When NH4GdP4O12 [C2/c] is calculated with r2SCAN+SOC, the orbital moments (spins along [1 0 0.17], Gd) is 0.014 μB and the orbital moments (spins along [0.17 0 1], Gd) is 0.013 μB.
We ran DFT (r2SCAN) on BaPt2Zn [R-3m] and found that its field gradient Vzz (Pt) is 28.8 ×10²¹ V/m² and its field gradient's asymmetry (Pt) is 0.00.
We ran r2SCAN+SOC on VFe₃As₄ [Pm, No. 6] and found that its orbital moments (spins along b, V) is -0.002 μB and its orbital moments (spins along [1 0 0.80], V) is -0.007 μB.
We ran r2SCAN+rVV10 on CsAuBr₄ [P2₁/c, No. 14] and found that its quadrupole coupling size (Au) is 62.2 MHz and its highest NQR line (Au) is 32.5 MHz.
When Sr₃Fe(CN)₃ [P3̄, No. 147] is calculated with DFT (r2SCAN), the electrons per atom (filled shells, Fe 3d) is 6.9, the band centre from the valence band top (filled shells, Fe 3d) is -1.95 eV, the electrons per atom (filled shells, C 2p) is 2.9, the band centre from the valence band top (filled shells, C 2p) is -5.31 eV, the electrons per atom (filled shells, N 2p) is 4.1 and the band centre from the valence band top (filled shells, N 2p) is -4.97 eV.
We ran r2SCAN+SOC on LaCo₄Zn₈ [I4/mmm, No. 139] and found that its magnetic anisotropy constant is 0.10 MJ/m³ and its magnetic anisotropy energy is 0.030 meV per magnetic atom.
We ran r2SCAN+SOC on Be₅Te₃Se₂ [I4̄m2, No. 119] and found that its undoped conductivity over relaxation time (900 K) is 1.2e-05 ×10¹⁸ per Ω m s.
When La₈RuIrPt₂ [P2/m, No. 10] is calculated with DFT (r2SCAN), the quadrupole coupling size (Ir) is 437 MHz, the highest NQR line (Ir) is 228 MHz, the field gradient Vzz (Pt) is -33.9 ×10²¹ V/m² and the field gradient's asymmetry (Pt) is 0.61.